Calculated properties

## the reaction (CH3)2NNH2* → CH3N(CH2)NH2* + H* on Ir(111) precovered with 2.9 PF3 per nm², 1.03 nm² cell
RPBE//rev-vdW-DF2 results
activation barrier from the adsorbed reactant: 1.05 eV
energy of the transition state less that on the clean surface, both relative to the gas: 0.44 eV